First-principles data

Compound; Case; Method; Remark; Result
rutile-type GeO2(110) slab with 0.9 HCl per nm² adsorbed on its originally bare surface; reaction HCl(g) → HCl(surface, split or whole), simulation cell with a 1.07 nm² cross-section parallel to the surface; HSE06//r²SCAN+rVV10; "not checked against measurements; sensitive to the slab's thickness"; cumulative average reaction energy up to this coverage, starting from zero -1.50 eV
cyclo[CH(SiH2)CHCHCHCH]* → cyclo[CH(SiH)CHCHCHCH]* + H* on the Si-terminated HfSi(210) surface (b < c < a setting); -; harmonic transition-state theory on rev-vdW-DF2; this method missed its lab check on barriers; "log10(kf/s⁻¹) at 200 °C 10.1; log10(kf/s⁻¹) at 300 °C 10.8; log10(kf/s⁻¹) at 400 °C 11.2; log10 of the reverse rate coefficient in s⁻¹ per surface site at 300 °C, for unit coverages of the reacting species 9.7"